At the r2SCAN level, tetragonal ZnSc2GeN4 in I-42m (at the lattice parameters of ZnIn2GeN4) shows a calculated energy gap of 2.36 eV. At the LDA level, KOsF6 in R-3 shows a heat of formation of -2.27 eV atom⁻¹. At the SCAN level, monoclinic LiAs3O8 in C2/m shows a calculated energy gap of 1.85 eV. According to QSGW, rhombohedral double perovskite Ba2BiSbO6 has a calculated minimum direct band gap of 4.970 eV and an optical transition energy (median) of 9.799 eV. According to HSE06, trigonal Ge4Sn2S3Te3 in P3m1 has a calculated minimum direct band gap of 0.755 eV. According to r²SCAN-L, tetragonal La2CuO4 in I4/mmm (at the lattice parameters of Gd2CuO4) has a DOS within ~0.2 eV of EF of 0.121 states/eV per atom. At the r²SCAN+rVV10 level, monoclinic FeV2TeS5 in Cm (remark: doubtful) shows a DOS within ~0.2 eV of EF of 0.297 states/eV per atom, a spin polarization near the Fermi level of -32.68 % and a maximum local spin moment of 2.728 μB. At the PBEsol level, cubic MnIrCoSn in F-43m shows a magnetization M of 1.25 Bohr magnetons per atom. At the PBEsol level, eta2-AlCu ((001) plane strained biaxially by +1.5%) shows a DOS within ~0.2 eV of EF of 0.210 states/eV per atom, an energy relative to the unstrained structure of 4.143 meV atom⁻¹ and a half-trace of the in-plane stress tensor (compression negative) of 3.393 GPa. According to r2SCAN, orthorhombic Nb7C2N5 in Immm (Immm-type order, 43% pairs of dissimilar atoms) has a mass density of 8.099 g cm⁻³, a mean nearest-neighbour distance of 2.190 Å, a lattice parameter along the a axis of 3.123 Å, a unit-cell parameter b of 4.398 Å and a c-axis length of 22.23 Å. According to r2SCAN, monoclinic Si2H2Cl4 in P2_1/c (remark: doubtful: it includes the strain energy of another functional's geometry) has a heat of formation of -0.87 eV atom⁻¹. At the HSE06 level, TaWTi2C4 in C2/m shows a calculated energy gap of 0.00 eV.